Nb2Mo2O11 (space group No. 166) / HSEsol / calculated min. direct gap 3.446 eV
Mg3Zn2S3Se2 (space group No. 160) / DFT (LDA) / calculated min. direct gap 2.051 eV
SrTi2GeO6 (space group No. 123) / GW (G0W0 from PBE) / calculated band gap 3.32 eV
BaSrTbTaO6 (space group No. 216) / SevenNet-l3i5 (machine-learned potential) (remark: without LO-TO splitting) / highest phonon wavenumber at q = 0 (without LO–TO splitting) 817 1/cm
HfZr2CN2 (space group P3m1) / PET-OMAD-S (machine-learned potential) / G_Hill 147.9 GPa / modulus of elasticity (Hill average) 366.3 GPa / C11 422.6 GPa / C12 126.6 GPa / C13 153.7 GPa / C33 387.2 GPa
MoV3O8 (space group C2/m), +0.75% biaxial strain in the (001) plane / DFT-PBEsol / mean atomic volume 10.0 Å^3/atom
MoPd2NiGe2 (space group No. 115) / DFT-r2SCAN / lattice parameter along the a axis 3.626 Å / c 6.767 Å / ρ_calc 9.567 g cm⁻³ / average nearest-neighbour interatomic distance 2.487 Å / shortest Mo nearest-neighbour distance 2.538 Å / longest Mo–neighbour distance in the first coordination sphere 2.564 Å
Sr2RuNbO6 (space group No. 123) / SCAN / DOS near EF (about ±0.2 eV) 0.466 states/eV per atom / largest local magnetic moment (spin contribution) 0.000 Bohr magnetons